Compound, Case, Theory, Remark, Standard Gibbs energy change at 25 °C [kJ/mol]
"aqueous conversion of [VO(C3H2O4)(OH)(H2O)2] (octahedral, singlet, ligand bound by 2 carboxyl O) to [VO2(C3H3O4)(H2O)2] (trigonal bipyramidal, singlet, ligand bound by 1 carboxyl O, protonated at carboxyl O)", "balanced by liquid water; ligand, in any protonation state: malonate", ωB97M-V/SMD//B3LYP-D4 with 12 explicit outer waters and a learned potential's vibrations, not checked against measurements; unsure by about 10 kJ/mol, 23.0